Simulation summary

1. ClF6Li (space group R-3): DFT (LDA) (remark: doubtful: it relaxed to a cell whose proportions differ from the given one's by over 8%) computed minimum vertical band gap 3.166 eV
2. Sr2TeSe2 (space group I4/mmm), at 1 GPa: M08-HX computed minimum vertical band gap 4.503 eV
3. Br3CsLi2 (space group P-4m2): DFT (LDA) hole effective mass mh* harmonically averaged over directions 1.254 mₑ, Hill-averaged shear modulus GH 9.62 GPa, E_VRH 25.39 GPa, second-order elastic constant C11 37.04 GPa, second-order elastic constant C12 13.68 GPa
4. AlMo8NiTa2 (space group P-1): PET-OMat-S (machine-learned potential) bulk elastic modulus 211 GPa
5. Au2Co2HfZn2Zr (space group P-4m2): DFT-HSE06 average DOS within approximately ±0.2 eV of the Fermi level 0.183 states/eV per atom, spin polarization near EF 56.76 %, maximum spin magnetic moment on a single atom 1.912 Bohr magnetons
6. Zr3PtNiAgAl3 (space group P-6): DFT-HSE06 frequency of the lowest Γ-point optical mode (negative values denote imaginary frequencies) 99.20 cm-1
7. AgBaCuO4Sr (space group Pmmm): PET-MAD-S 1.6 (machine-learned potential) cell volume per atom 15.0 Å³ per atom
8. Ta3W2 (space group I4/mmm): PET-MAD-S 1.6 (machine-learned potential) second-order elastic constant C44 65.26 GPa, Poisson's ratio (Hill) 0.352, polycrystalline longitudinal sound velocity 3.736 km/s, transverse sound velocity vt of the polycrystalline aggregate 1.786 km/s, elastic-constant Debye temperature TD 232.2 K [expt.: Ta0.60W0.40 (alloy, A2 (bcc), Im-3m): Debye temperature 291 K (calorimetric, low-temperature limit)]
9. Ge4MnSe5 (space group I4): DFT-PBEsol (remark: not the ground state) frequency of the lowest Γ-point optical mode (negative values denote imaginary frequencies) 37.29 cm-1
10. Hf4Pt3Pd (space group Pm): r²SCAN+rVV10 average DOS within approximately ±0.2 eV of the Fermi level 0.452 states/eV per atom
11. AsCs2F6Rb (space group Fm-3m): PBEsol+D3(BJ) Hill-averaged shear modulus GH 14.61 GPa, E_VRH 39.34 GPa, second-order elastic constant C11 93.38 GPa, second-order elastic constant C12 17.31 GPa, second-order elastic constant C44 6.70 GPa
12. MgMnRh2 (space group R-3m): AM05 computed band gap 0.00 eV
13. In2Ga2PAs3 (space group Cmm2): HSE03 computed band gap 0.73 eV
14. SeSiZn (space group P3m1): DFT (LDA) cell volume per atom 17.4 Å³ per atom
15. SSc2SeTe (space group Pm): r²SCAN+D3(BJ) cell volume per atom 24.8 Å³ per atom
16. Na2SiTe4Zn (space group I-4): DFT-r2SCAN hole effective mass mh* harmonically averaged over directions 0.455 mₑ